Computed values

Calculations on the reaction of aqueous Hf(OH)4(H2O)2 with HNO2 to form Hf(NO2)(OH)3(H2O)3 (ligand, in any protonation state: nitrite) with PBE0-D3(BJ)/SMD//B3LYP-D4 with 12 explicit outer waters (remark: not checked against measurements, and ωB97M-V/SMD's mean absolute error on binding constants is 1.8 log units) yield a log10 of the equilibrium constant at 25 °C of 0.1.

With r2SCAN-D4/SMD//B3LYP-D4 with no outer waters, we obtain for the complex formation equilibrium C3H4O4 + [TiO(H2O)5]²⁺ ⇌ [TiO(C3H4O4)(H2O)4]²⁺ + H2O in aqueous medium (ligand, in any protonation state: malonate) (remark: not checked against measurements, and ωB97M-V/SMD's mean absolute error on binding constants is 8.1 log units) a log10 of the equilibrium constant at 25 °C of -1.8.

Calculations on the complexation reaction [SnF3(OH)(H2O)2] + HF ⇌ [SnF4(H2O)2] + H2O in aqueous medium with r2SCAN-D4/SMD//B3LYP-D4 with 12 explicit outer waters (remark: not checked against measurements, and ωB97M-V/SMD's mean absolute error on binding constants is 1.8 log units) yield a log10 of the equilibrium constant at 25 °C of 2.4.

Calculations on the reaction [SiO(OH)3]⁻ + C4H6O6 ⇌ [Si(C4H4O6)(OH)3]⁻ + H2O in aqueous solution (ligand, in any protonation state: L-tartrate) with PBE0-D3(BJ)/SMD//B3LYP-D4 with no outer waters (remark: not checked against measurements, and ωB97M-V/SMD's mean absolute error on binding constants is 8.1 log units) yield a log10 of the equilibrium constant at 25 °C of 10.7.

Calculations on the reaction [TeO(OH)5]⁻ + HF ⇌ [TeOF(OH)4]⁻ + H2O in aqueous solution with r2SCAN-D4/SMD//B3LYP-D4 with no outer waters (remark: not checked against measurements, and ωB97M-V/SMD's mean absolute error on binding constants is 8.1 log units) yield a log10 of the equilibrium constant at 25 °C of 7.8.

Calculations on the aqueous equilibrium [TaO(OH)4(H2O)]⁻ + C2H4O2 ⇌ [Ta(C2H3O2)(OH)5]⁻ + H2O (ligand, in any protonation state: acetate) with LC-ωPBE-D3(BJ)/SMD//B3LYP-D4 with no outer waters (remark: not checked against measurements, and ωB97M-V/SMD's mean absolute error on binding constants is 8.1 log units) yield a log10 of the equilibrium constant at 25 °C of 4.6.

Calculations on the exchange equilibrium [MoO4]^2- + C4H6O5 <=> [MoO2(C4H3O5)(OH)]^2- + H2O in aqueous medium (ligand, in any protonation state: L-malate) with ωB97M-V/SMD//B3LYP-D4 with 12 explicit outer waters plus a DLPNO-CCSD(T) correction found without them (remark: not checked against measurements, and ωB97M-V/SMD's mean absolute error on binding constants is 1.8 log units) yield a log10 of the equilibrium constant at 25 °C of 7.4.

Calculations on the ligand exchange [Ge(OH)6]²⁻ + C6H8O7 → [Ge(C6H4O7)(OH)2(H2O)]²⁻ + 3 H2O in water (ligand, in any protonation state: citrate) with r2SCAN-D4/SMD//B3LYP-D4 with 12 explicit outer waters (remark: not checked against measurements, and ωB97M-V/SMD's mean absolute error on binding constants is 1.8 log units) yield a log10 of the equilibrium constant at 25 °C of 14.0.

With PBE0-D3(BJ)/SMD//B3LYP-D4 with 12 explicit outer waters, we obtain for the aqueous equilibrium [MoO3(OH)]⁻ + C2H4O2 ⇌ [MoO3(C2H3O2)(H2O)]⁻ (ligand, in any protonation state: acetate) (remark: not checked against measurements, and ωB97M-V/SMD's mean absolute error on binding constants is 1.8 log units) a log10 of the equilibrium constant at 25 °C of -4.3.

With ωB97M-V/SMD//B3LYP-D4 with 12 explicit outer waters, we obtain for [WO2(OH)2(H2O)2](aq) + C2H5NO2 ⇌ [WO2(C2H4NO2)(OH)(H2O)](aq) + 2 H2O (ligand, in any protonation state: acetohydroxamate) (remark: not checked against measurements, and ωB97M-V/SMD's mean absolute error on binding constants is 1.8 log units) a log10 of the equilibrium constant at 25 °C of 6.1 and a standard Gibbs energy of reaction at 25 °C of -35.0 kJ/mol.

With r2SCAN-D4/SMD//B3LYP-D4 with no outer waters, we obtain for the exchange equilibrium [Sn(OH)6]^2- + HF <=> [SnF(OH)5]^2- + H2O in aqueous medium (remark: not checked against measurements, and ωB97M-V/SMD's mean absolute error on binding constants is 8.1 log units) a log10 of the equilibrium constant at 25 °C of 11.5.

With r2SCAN-D4/SMD//B3LYP-D4 with no outer waters, we obtain for the aqueous equilibrium [VOF(OH)2] + HF + H2O ⇌ [VOF2(OH)(H2O)2] (remark: not checked against measurements, and ωB97M-V/SMD's mean absolute error on binding constants is 8.1 log units) a log10 of the equilibrium constant at 25 °C of 3.9.

With ωB97M-V/SMD//B3LYP-D4 with 12 explicit outer waters, we obtain for the reaction of aqueous VO(OH)3 with C2H4O2 to form VO(C2H3O2)(OH)2(H2O) (ligand, in any protonation state: acetate) (remark: not checked against measurements, and ωB97M-V/SMD's mean absolute error on binding constants is 1.8 log units) a log10 of the equilibrium constant at 25 °C of -2.1 and a standard Gibbs energy of reaction at 25 °C of 11.9 kJ/mol.

With ωB97M-V/C-PCM//B3LYP-D4 with no outer waters, we obtain for the reaction of aqueous Zr(HPO4)(OH)2(H2O)3 with H3PO4 to form Zr(HPO4)(H2PO4)(OH)(H2O)4 (ligand, in any protonation state: phosphate) (remark: not checked against measurements, and ωB97M-V/SMD's mean absolute error on binding constants is 8.1 log units) a log10 of the equilibrium constant at 25 °C of 6.4.

Calculations on the complexation reaction [Hf(OH)4(H2O)2] + CH2O2 ⇌ [Hf(CHO2)(OH)3(H2O)2] + H2O in aqueous medium (ligand, in any protonation state: formate) with PBE0-D3(BJ)/SMD//B3LYP-D4 with 12 explicit outer waters (remark: not checked against measurements, and ωB97M-V/SMD's mean absolute error on binding constants is 1.8 log units) yield a log10 of the equilibrium constant at 25 °C of 5.7.

With r2SCAN-D4/SMD//B3LYP-D4 with 12 explicit outer waters, we obtain for [Hf(OH)2(H2O)6]²⁺ + C2H2O4 = [Hf(C2O4)(H2O)6]²⁺ + 2 H2O (aqueous) (ligand, in any protonation state: oxalate) (remark: not checked against measurements, and ωB97M-V/SMD's mean absolute error on binding constants is 1.8 log units) a log10 of the equilibrium constant at 25 °C of 11.9.

With r2SCAN-D4/SMD//B3LYP-D4 with 12 explicit outer waters, we obtain for the reaction of [SbCl2(OH)2]⁻ with Cl⁻ and H⁺ in water to give [SbCl3(OH)]⁻ and H2O (remark: not checked against measurements, and ωB97M-V/SMD's mean absolute error on binding constants is 1.8 log units) a log10 of the equilibrium constant at 25 °C of -0.1.

Calculations on [Ti(OH)4(H2O)2](aq) + C2H8O7P2 ⇌ [TiO(C2H6O7P2)(H2O)3](aq) + 2 H2O (ligand, in any protonation state: 1-hydroxyethane-1,1-diphosphonate) with PBE0-D3(BJ)/SMD//B3LYP-D4 with no outer waters (remark: not checked against measurements, and ωB97M-V/SMD's mean absolute error on binding constants is 8.1 log units) yield a log10 of the equilibrium constant at 25 °C of 17.8.

Calculations on the exchange equilibrium [SiO2F(OH)]^2- + HF <=> [SiO2F2]^2- + H2O in aqueous medium with DLPNO-CCSD(T)/CBS//B3LYP-D4 plus ωB97M-V/SMD solvation with no outer waters (remark: not checked against measurements, and ωB97M-V/SMD's mean absolute error on binding constants is 8.1 log units) yield a log10 of the equilibrium constant at 25 °C of 9.2.

Calculations on the reaction [SiF2(OH)3]⁻ + HF ⇌ [SiF3(OH)2]⁻ + H2O in aqueous solution with ωB97M-V/SMD//B3LYP-D4 with no outer waters (remark: not checked against measurements, and ωB97M-V/SMD's mean absolute error on binding constants is 8.1 log units) yield a log10 of the equilibrium constant at 25 °C of 7.9 and a standard Gibbs energy of reaction at 25 °C of -45.0 kJ/mol.

Calculations on the reaction [GeF4(OH)(H2O)]⁻ + HF ⇌ [GeF5(H2O)]⁻ + H2O in aqueous solution with PBE0-D3(BJ)/SMD//B3LYP-D4 with 12 explicit outer waters (remark: not checked against measurements, and ωB97M-V/SMD's mean absolute error on binding constants is 1.8 log units) yield a log10 of the equilibrium constant at 25 °C of 4.3.

With r2SCAN-D4/SMD//B3LYP-D4 with 12 explicit outer waters, we obtain for the complexation reaction [ReO3(OH)(H2O)] + H2O2 ⇌ [ReO2(O2)(OH)(H2O)] + H2O in aqueous medium (ligand, in any protonation state: peroxide) (remark: not checked against measurements, and ωB97M-V/SMD's mean absolute error on binding constants is 1.8 log units; a species may have a lower form; a species often fell apart among outer waters) a log10 of the equilibrium constant at 25 °C of -0.6.

With ωB97M-V/SMD//B3LYP-D4 with 12 explicit outer waters plus a DLPNO-CCSD(T) correction found without them, we obtain for the reaction of aqueous Sb(OH)3 with C2H5NO2 to form Sb(C2H4NO2)(OH)2(H2O) (ligand, in any protonation state: glycinate) (remark: not checked against measurements, and ωB97M-V/SMD's mean absolute error on binding constants is 1.8 log units; a species may have a lower form) a log10 of the equilibrium constant at 25 °C of -4.8.

Calculations on the complexation reaction [Zr(OH)4(H2O)2] + HNO2 ⇌ [Zr(NO2)(OH)3(H2O)2] + H2O in aqueous medium (ligand, in any protonation state: nitrite) with r2SCAN-D4/SMD//B3LYP-D4 with no outer waters (remark: not checked against measurements, and ωB97M-V/SMD's mean absolute error on binding constants is 8.1 log units) yield a log10 of the equilibrium constant at 25 °C of 4.5.

With PBE0-D3(BJ)/SMD//B3LYP-D4 with no outer waters, we obtain for [Zr(OH)2(H2O)6]²⁺ + NH2OH = [Zr(NH2O)(OH)(H2O)5]²⁺ + 2 H2O (aqueous) (ligand, in any protonation state: hydroxylamine) (remark: not checked against measurements, and ωB97M-V/SMD's mean absolute error on binding constants is 8.1 log units) a log10 of the equilibrium constant at 25 °C of 9.3.

With PBE0-D3(BJ)/SMD//B3LYP-D4 with 12 explicit outer waters, we obtain for the exchange equilibrium [MoO4]^2- + C2H4O3 <=> [MoO3(C2H2O3)]^2- + H2O in aqueous medium (ligand, in any protonation state: glycolate) (remark: not checked against measurements, and ωB97M-V/SMD's mean absolute error on binding constants is 1.8 log units) a log10 of the equilibrium constant at 25 °C of 1.7.

Calculations on the reaction of [MoOCl(OH)3(H2O)]⁻ with Cl⁻ and H⁺ in water to give [MoOCl2(OH)2(H2O)]⁻ and H2O with PBE0-D3(BJ)/SMD//B3LYP-D4 with 12 explicit outer waters (remark: not checked against measurements, and ωB97M-V/SMD's mean absolute error on binding constants is 1.8 log units) yield a log10 of the equilibrium constant at 25 °C of -1.5.

With DLPNO-CCSD(T)/CBS//B3LYP-D4 plus ωB97M-V/SMD solvation with no outer waters, we obtain for the reaction [MoO2(HPO4)(OH)(H2O)2]⁻ + H3PO4 ⇌ [MoO2(H2PO4)2(OH)(H2O)]⁻ + H2O in aqueous solution (ligand, in any protonation state: phosphate) (remark: not checked against measurements, and ωB97M-V/SMD's mean absolute error on binding constants is 8.1 log units) a log10 of the equilibrium constant at 25 °C of 6.9.

Calculations on the aqueous equilibrium [MoO3(OH)]⁻ + H3PO4 + H2O ⇌ [MoO2(HPO4)(OH)(H2O)2]⁻ (ligand, in any protonation state: phosphate) with PBE0-D3(BJ)/SMD//B3LYP-D4 with no outer waters (remark: not checked against measurements, and ωB97M-V/SMD's mean absolute error on binding constants is 8.1 log units) yield a log10 of the equilibrium constant at 25 °C of -0.1.

Calculations on the aqueous equilibrium [WO2(OH)2(H2O)2] + H3PO4 ⇌ [WO2(H2PO4)(OH)(H2O)2] + H2O (ligand, in any protonation state: phosphate) with ωB97M-V/SMD//B3LYP-D4 with 12 explicit outer waters plus a DLPNO-CCSD(T) correction found without them (remark: not checked against measurements, and ωB97M-V/SMD's mean absolute error on binding constants is 1.8 log units) yield a log10 of the equilibrium constant at 25 °C of 2.1.

Calculations on the aqueous equilibrium [GeCl3(OH)2]⁻ + Cl⁻ + H⁺ ⇌ [GeCl4(OH)(H2O)]⁻ with ωB97M-V/SMD//B3LYP-D4 with 12 explicit outer waters (remark: not checked against measurements, and ωB97M-V/SMD's mean absolute error on binding constants is 1.8 log units) yield a log10 of the equilibrium constant at 25 °C of -3.9 and a standard Gibbs energy of reaction at 25 °C of 22.1 kJ/mol.

With PBE0-D3(BJ)/SMD//B3LYP-D4 with no outer waters and a literature proton hydration energy, we obtain for the aqueous equilibrium [ZrCl3(OH)(H2O)2] + Cl⁻ + H⁺ ⇌ [ZrCl4(H2O)2] + H2O (remark: not checked against measurements, and ωB97M-V/SMD's mean absolute error on binding constants is 8.1 log units) a log10 of the equilibrium constant at 25 °C of 4.9.